Simulation summary

A Pd_Cu center in a sheet of Cu2SnCl6 (1 out of 8) was studied in HSE12s (remark: doubtful), where its calculated widest gap near the Fermi level equals 2.118 eV.
Within DD-r2SCANH, a neutral Va_O center (site 2 of 2) in KNa2PO3S (Cm) (periodic cell with 32 atoms) is found to have a calculated widest gap near the Fermi level of 6.010 eV and a calculated gap between filled and empty levels of 6.010 eV.
SrCaAgBi (F-43m) was studied in hybrid DFT (HSE06) (remark: doubtful), where its calculated widest gap near the Fermi level equals 0.616 eV and its calculated gap between filled and empty levels equals 0.616 eV.
Within hybrid DFT (HSE06), a Fe_Pb center in tetragonal PbTiO3 (1 out of 8) (remark: doubtful: the run may have ended in a false, metastable or unconverged electronic or spin state) is found to have a calculated widest gap near the Fermi level of 2.722 eV, a calculated gap between filled and empty levels of 2.722 eV, a net spin moment of the cell of 2 μB and a largest spin moment on one atom of 1.955 μB.
Experiment gives undoped In2Te3 (sphalerite, F-43m) a band gap of 1.04 eV. Within hybrid DFT (HSE06), a Ga_In center in In2Te3 (I41md) (1 out of 12) is found to have a calculated widest gap near the Fermi level of 2.023 eV and a calculated gap between filled and empty levels of 2.023 eV.
CaGeO3 perovskite (Pnma) was studied in GLLB-SC, where its calculated widest gap near the Fermi level equals 4.135 eV and its calculated gap between filled and empty levels equals 4.135 eV.
Mn2HfSnO6 (R3) was studied in hybrid DFT (HSE06), where its calculated widest gap near the Fermi level equals 3.519 eV, its calculated gap between filled and empty levels equals 3.519 eV and its largest spin moment on one atom equals 4.355 μB.
A neutral O_i center in Cd6ZnTe7 (R3m) (periodic cell with 42 atoms) was studied in hybrid DFT (HSE06), where its calculated widest gap near the Fermi level equals 1.622 eV and its calculated gap between filled and empty levels equals 1.622 eV.